DFT results

Co₄FeMn₃ [P4/mmm, No. 123]
functional: r2SCAN meta-GGA
Js: 2.17 T
spin polarization of the density of states at the Fermi level: 79 %

Ge₃IrY₄ [Pmm2, No. 25]
functional: r2SCAN meta-GGA
Fermi-level DOS projected onto Y 4d orbitals (per eV per Y atom): 0.72
Fermi-level DOS projected onto Ir 5d orbitals (per eV per Ir atom): 0.54
Fermi-level DOS projected onto Ge 4s orbitals (per eV per Ge atom): 0.016
Fermi-level DOS projected onto Ge 4p orbitals (per eV per Ge atom): 0.30

MoPd12Zn3 [P4/mmm]
functional: r2SCAN meta-GGA
principal component of the electric field gradient at the molybdenum site: 2.91 ×10²¹ V/m²
ηQ(Mo): 0.00
Mo quadrupolar coupling constant CQ (absolute value): 1.55 MHz
highest nuclear quadrupole resonance frequency of molybdenum: 0.465 MHz

Cu₅Ge₃La₂ [Ibam, No. 72]
functional: r2SCAN meta-GGA
Re(ε) at 633 nm: -2.0
ε″(633 nm): 11

As₆CeSr₃Th₂ [C2/m, No. 12]
functional: r2SCAN+rVV10
ΔE(VB1–VB2): 0.00 eV

Heusler Pd₂SnTi
functional: r2SCAN meta-GGA
mean Pd Bader volume: 18.9 Å³
mean Ti Bader volume: 10.4 Å³
mean Sn Bader volume: 17.9 Å³

CuPtY [Cmcm, No. 63]
functional: r2SCAN meta-GGA
N(EF) including spin-orbit coupling: 0.43 per eV per atom
E_coh with spin-orbit coupling: 5.22 eV atom⁻¹

Ni₄PtV [F4̄3m, No. 216]
functional: r2SCAN meta-GGA
Im ε_inter at ħω = 0.5 eV: 105
Im ε_inter at ħω = 0.75 eV: 133
Im ε_inter at ħω = 1 eV: 97
Im ε_inter at ħω = 1.25 eV: 60
Im ε_inter at ħω = 1.5 eV: 46
Im ε_inter at ħω = 2 eV: 32

AlCrRu₂ [P4/mmm, No. 123]
functional: r2SCAN meta-GGA
mean Ru Bader volume: 19.1 Å³
mean Cr Bader volume: 9.7 Å³
mean Al Bader volume: 5.0 Å³

Br₆Cs₂MgPb [Fm3̄m, No. 225]
functional: r2SCAN+rVV10 shifted to the HSE06 gap
n∞: 1.91
ion-clamped dielectric constant: 3.64
real refractive index (589 nm): 1.97
constringence: 20
direct absorption onset at α = 1 μm⁻¹: 4.22 eV
calculated absorption onset energy minus bandgap: 0.39 eV

Li₃S₈SnY₃ [R3̄m, No. 166]
functional: r2SCAN meta-GGA
electron effective mass for density of states calculations: 0.36 m₀
300 K effective density of conduction-band states NC: 5.4e+18 per cm³
CB1–CB2 separation: 1.58 eV
hole eff. mass: 1.1 m₀
effective hole mass for density of states calculations: 3.4 m₀
NV (300 K): 1.6e+20 per cm³

Ba6ON2F3 [C2/m]
functional: r2SCAN meta-GGA
ρ × λ (worst axis): 45.7 ×10⁻¹⁶ Ω m²